DFT results

Formula, System, Method, Remark, Result
TMCS/Al(111) adsorption system with a bare substrate surface, "coverage 0.91 per nm², intact", r²SCAN+rVV10, -, work function change on adsorption -0.56 eV
"amorphous mixed oxide of indium, gallium and zinc in the atomic proportions 5:1:3", "O atom (bonded to 1 Ga and 2 Zn at 1.83 to 1.93 Å), defect-free, quenched sample 3", LAK on r²SCAN geometries, such values missed their lab check; a learned potential made the glass, quadrupole coupling C_Q of ¹⁷O 4.05 MHz
gas-phase reaction SiMe3(OMe) + NH3 → SiMe2(NH2)(OMe) + CH4, -, CCSD(T)//PBE0-D3(BJ), -, reaction enthalpy at 298 K -67.9 kJ/mol
"2nd Si-N hydrolysis intermediate (Si nitride model cluster: Si(NH2)F2-NHSiH3, assisting species: H3PO4, solvent: water)", "3 further explicit waters, etchant at 1 mol/L, associative path; at this point: adduct", B3LYP-D4/C-PCM, -, Si-N distance (bond to the leaving group) 1.796 Å
reaction CN* → C* + N* on Al/Ni-terminated NiAl(110) precovered with 10.7 O per nm², 0.94 nm² cell, harmonic transition-state theory on RPBE//rev-vdW-DF2, the surface itself rearranges, "log10 of the forward rate constant in s⁻¹ (200 °C) -12.0; log10 of the forward rate constant in s⁻¹ (300 °C) -7.7; log10 of the forward rate constant in s⁻¹ (400 °C) -4.7; log10 of the backward rate constant in s⁻¹ (300 °C, per site at unit coverages) -5.3"
"I_Si in NiSi(111) (Ni/Si-terminated, site depth 2.5 Å)", axes b < a < c, rev-vdW-DF2, this method missed its lab check on pure metals, "substitution energy (I taken from gaseous HI minus ½ H2, Si returned to solid Si) 3.04 eV; segregation energy (from the like site 4.9 Å deep, negative if this site is favored) -0.22 eV"
amorphous InGaZnO4 (cooled at 270 K/ps), "Zn atom (bonded to 4 O; 2.63 Å from the defect) at an O vacancy holding one H (charge -1; as H on metal; the missing O was bonded to 2 In and 1 Ga; nearest metals Zn at 1.5 Å, In at 1.9 Å, Zn at 2.1 Å, Zn at 2.6 Å and Ga at 3.0 Å)", LAK on r²SCAN geometries, "such values missed their lab check; a learned potential made the glass; metals trap two of the electrons, and in HSE06 such forms are almost never as stable as charge +1; includes a lasting rearrangement of the glass", quadrupole coupling C_Q of ⁶⁷Zn 36.2 MHz
freestanding (100)-oriented tetragonal ZrO2 (P42/nmc) thin film with a thickness of 8 cation layers, "indexed on a 3.6 × 3.6 × 5.2 Å cell, with 3 × (O replaced by NH) on each face per 37 Å² cell", HSE06 on r²SCAN+rVV10 geometries, not checked against measurements; it may have no barrier to the lower form; sensitive to the arrangement of H; only metastable, magnitude of the difference between its faces' vacuum levels 0.08 eV
reaction MoO2Cl2(g) + 3 SiH4(g) → Mo(s) + SiCl2(g) + 2 SiH3OH(g) + 2 H2(g), -, r²SCAN+rVV10//rev-vdW-DF2, "this method missed its lab check, putting depositions too far uphill", electronic reaction energy -0.95 eV; reaction free energy with each gas at 1 bar (200 °C) -1.56 eV; reaction free energy with each gas at 1 bar (300 °C) -1.71 eV; reaction free energy with each gas at 1 bar (400 °C) -1.87 eV
gas-phase reaction BCl → B + Cl, -, r²SCAN-D4//PBE0-D3(BJ), not checked against measurements, bond dissociation enthalpy at 298 K 511.6 kJ/mol
amorphous indium gallium oxide with an atomic In:Ga ratio of 3:1, "H atom (neighbours Ga at 1.69 Å (which has 3 O), In at 1.99 Å (5 O); nearest O at 2.73 and 2.76 Å) at an O vacancy holding one H (charge +1; as H on metal; the missing O was bonded to 2 In and 2 Ga; nearest metals Ga at 2.0 Å, In at 2.1 Å, Ga at 2.3 Å, In at 2.7 Å and Ga at 3.3 Å)", LAK on r²SCAN geometries, "such values missed their lab check, which had only other elements; a learned potential made the glass", quadrupole coupling C_Q of ²H 0.069 MHz; field-gradient asymmetry η 0.23
"aqueous HF + H3O⁺ etch step on SiN_x (cage cluster Si4(NH)6, Si-N bond broken at corner Si(NH2)-NH, other corners H-passivated)", "3 further explicit waters, etchant at 1 mol/L, its parts already together, an alternative to the lowest path found, associative path", r²SCAN-D4/SMD//B3LYP-D4, this method missed its lab check; ωB97M-V's Si-N barriers are far below those from measured etch rates, Gibbs energy barrier at 25 °C (largest rise from the reactants or any minimum reached first) 22.6 kJ/mol